[r²SCAN] monoclinic Bi2 O2 S1 (space group C2/c): gap slope with pressure = -204 meV/GPa, computed gap slope with log volume = 4.29 eV, computed least direct gap slope with log volume = 2.97 eV, hydrostatic bulk modulus = 21.1 GPa
[r²SCAN+rVV10] monoclinic C12H8N4S4Zn (space group C2/c): gap slope with pressure = -91.1 meV/GPa, computed gap slope with log volume = 0.84 eV, hydrostatic bulk modulus = 9.2 GPa
[r²SCAN] Ta3Sb(PO4)6 (space group R3): gap slope with pressure = -10.0 meV/GPa, computed gap slope with log volume = 0.55 eV, computed least direct gap slope with log volume = 0.50 eV, hydrostatic bulk modulus = 55.0 GPa
[r²SCAN] cubic Tb3Au3Sb4 (terbium gold antimonide) (space group I-43d) (remark: 4f levels left out): gap slope with pressure = -2.4 meV/GPa, computed gap slope with log volume = 0.21 eV, computed least direct gap slope with log volume = -1.33 eV, hydrostatic bulk modulus = 87.8 GPa
[r²SCAN] Ba3FeN3 (space group P63/m): gap slope with pressure = 73.0 meV/GPa, computed gap slope with log volume = -2.43 eV, computed least direct gap slope with log volume = -1.58 eV, log moment slope with log volume = 0.15, hydrostatic bulk modulus = 33.3 GPa
[r²SCAN+rVV10] tetragonal Ba2ThS6 (barium thorium sulfide) (space group P4_2/nmc): gap slope with pressure = -33.7 meV/GPa, computed gap slope with log volume = 1.74 eV, computed least direct gap slope with log volume = 1.51 eV, hydrostatic bulk modulus = 51.6 GPa
[r²SCAN+rVV10] C6H4ClOTl (space group I-4): gap slope with pressure = -50.2 meV/GPa, computed gap slope with log volume = 0.64 eV, computed least direct gap slope with log volume = -0.16 eV, hydrostatic bulk modulus = 12.7 GPa
[r²SCAN+U+rVV10] trigonal F6 In1 Sb1 V1 (space group P3): gap slope with pressure = -70.6 meV/GPa, computed gap slope with log volume = 0.77 eV, computed least direct gap slope with log volume = 0.00 eV, log moment slope with log volume = 0.00, hydrostatic bulk modulus = 10.9 GPa
[r²SCAN] orthorhombic Al1 F1 O1 (space group Pnma): gap slope with pressure = 66.3 meV/GPa, computed gap slope with log volume = -6.84 eV, computed least direct gap slope with log volume = -7.02 eV, hydrostatic bulk modulus = 103 GPa
[r²SCAN] monoclinic Ga2 S1 Se2 (space group Cc): gap slope with pressure = 66.0 meV/GPa, computed gap slope with log volume = -2.17 eV, computed least direct gap slope with log volume = -2.17 eV, hydrostatic bulk modulus = 33.0 GPa
[r²SCAN+rVV10] tetragonal CuAuGa2Te4 (copper gold gallium telluride) (space group I-4): gap slope with pressure = 85.7 meV/GPa, computed gap slope with log volume = -4.92 eV, computed least direct gap slope with log volume = -4.92 eV, hydrostatic bulk modulus = 57.4 GPa
[r²SCAN+rVV10] monoclinic AgAuF4 (silver gold fluoride) (space group C2/c): gap slope with pressure = -47.6 meV/GPa, computed gap slope with log volume = 1.85 eV, computed least direct gap slope with log volume = 1.77 eV, hydrostatic bulk modulus = 38.9 GPa
[r²SCAN+rVV10] triclinic C24H28N2 (space group P-1): gap slope with pressure = -199 meV/GPa, computed gap slope with log volume = 2.31 eV, computed least direct gap slope with log volume = 1.84 eV, hydrostatic bulk modulus = 11.6 GPa
[r²SCAN] Ca2AlGeP (space group P21/m): gap slope with pressure = -21.7 meV/GPa, computed gap slope with log volume = 1.17 eV, computed least direct gap slope with log volume = 1.17 eV, hydrostatic bulk modulus = 53.8 GPa
[r²SCAN+U] monoclinic Sr2HoMoO6 (strontium holmium molybdenum oxide) (space group P2_1/c) (remark: 4f levels left out; 4f moments left out): gap slope with pressure = -4.0 meV/GPa, computed gap slope with log volume = 0.60 eV, computed least direct gap slope with log volume = 0.30 eV, log moment slope with log volume = 0.40, hydrostatic bulk modulus = 150 GPa
[r²SCAN] thiospinel MgCr2S4: gap slope with pressure = -5.3 meV/GPa, computed gap slope with log volume = 0.47 eV, computed least direct gap slope with log volume = 1.05 eV, log moment slope with log volume = 0.37, hydrostatic bulk modulus = 88.5 GPa